crystal & space group & method & cohesive-energy reduction from diffusion quantum Monte Carlo [eV/atom] \\
\hline
Sc2CBr2 & P-3m1 & derived from diffusion Monte Carlo on cohesion (with LDA's fixed nodes, against r2SCAN+rVV10) & 0.25 \\
AsSeI & C2/m & derived from diffusion Monte Carlo on cohesion (with LDA's fixed nodes, against r2SCAN) & 0.05 \\